gas-phase reaction Ru(C2H5)Cp(CO)2 + cyclo[CH2SiH2CH2SiH2] → Ru(CH2SiH2CH2SiH2CH2CH3)Cp(CO)2, second reactant: a molecular model of a carbosilane ring of two Si; surface modeled: a low-k organosilicate
functional: ωB97X-D3(BJ)
relative entropy ΔS of the singlet TS in step 1 of 2 at 298 K and 1 bar (separated reactants as zero): -184.9 J/(mol K)
change in zero-point energy from the free reactants to the transition state of step 1 of 2 on the singlet surface: 0.7 kJ/mol